First-principles data

LDA predicts that Ti2SnN in R-3m has a heat of formation of -1.35 eV atom⁻¹.

LDA gives Sc3GaN4 in I4/mmm (at 10 GPa) a theoretical smallest valence-to-conduction band gap at the same k-point of 0.364 eV.

LDA gives Mg3N2 in P6_3/mmc a theoretical band gap of 1.58 eV. Measurements on Mg3N2 (anti-bixbyite, Ia-3) find a band gap of 2.8 eV.

LDA gives Ru2PtPd in P4/mmm (remark: without LO-TO splitting) an ω_max(Γ) of 221 cm⁻¹.

optB88-vdW gives TiTa2Sb in P4_2/mmc (on the lattice of TiV2Sb) an electronic DOS in a window of about ±0.2 eV centered on the Fermi energy of 0.983 states/eV per atom.

HSE gives TiTaZn2 in P4/mmm a theoretical band gap of 0.00 eV.

GGA-PBEsol gives CdTl4P4S in R3m a volume of 26.7 Å3/atom.

r²SCAN gives Ti2Ni in I4/mmm (+2.4% biaxial strain in the (001) plane) an out-of-plane strain normal to (001) of -2.640 %.